Calculated properties

With rev-vdW-DF2, we obtain for Cs$_3$Li$_2$GeAsP$_2$ in No. 2 a density of 4.12 g/cc and an E$_{hull}$ (compound itself excluded from the hull) of 2 meV atom⁻¹.
Calculations on BaHfSe$_3$ in No. 62 with r2SCAN meta-GGA yield a formation energy from the elements of -1.93 eV atom⁻¹.
Calculations on BiAs in R3 (no spin) with r2SCAN+rVV10 yield an average volume per atom of 30.0 Å^3/atom.
Calculations on Y$_2$PtTe$_2$ in No. 62 with r2SCAN+rVV10 yield a formation energy from the elements of -1.38 eV atom⁻¹.
With GGA-PBEsol, we obtain for Au$_2$Ti$_4$N$_3$ in No. 164 an average volume per atom of 11.8 Å^3/atom.
With HSE06 hybrid DFT, we obtain for Sr4TcO6 in R-3c a calculated band gap of 3.14 eV.
Calculations on Ca5YWO7F5 in P1 with r2SCAN+rVV10 yield a density of 4.40 g/cc, an E$_{hull}$ (compound itself excluded from the hull) of 46 meV atom⁻¹ and a cohesive energy per atom of 6.16 eV atom⁻¹.
Calculations on Mg$_7$MnScGa$_8$Al$_7$O$_{32}$ in No. 1 with r2SCAN meta-GGA yield a density of 4.60 g/cc, an E$_{hull}$ (compound itself excluded from the hull) of 19 meV atom⁻¹ and a cohesive energy per atom of 5.62 eV atom⁻¹.
Calculations on TlMg$_3$Zn$_8$Te$_{12}$ in No. 1 with HSEsol yield a formation energy from the elements of -0.62 eV atom⁻¹.
With r2SCAN meta-GGA, we obtain for BiP5 in R3 an average volume per atom of 25.5 Å^3/atom.
Calculations on KLiAgSbSe$_2$S$_2$ in No. 5 with r2SCAN+rVV10 yield an average volume per atom of 25.6 Å^3/atom.
Calculations on NaCa$_2$ScSb$_2$N$_6$ in No. 12 with r2SCAN+rVV10 yield a net magnetic moment μ of 0.00 μB/atom.
Calculations on the (109) surface of Er5Pd2Cu2 in I4/mmm with r2SCAN meta-GGA yield an electron work function of 3.34 eV.
With r2SCAN meta-GGA, we obtain for Mn$_2$Fe$_3$Ge$_3$ in No. 194 an average volume per atom of 13.3 Å^3/atom.
Calculations on Zr$_3$Ni$_2$Si$_3$ in No. 189 with r2SCAN meta-GGA yield an average volume per atom of 16.3 Å^3/atom.
With r2SCAN+rVV10, we obtain for RaLa$_2$SnOS in No. 129 a rigidity modulus of 28 GPa and a Young's modulus of elasticity of 73 GPa.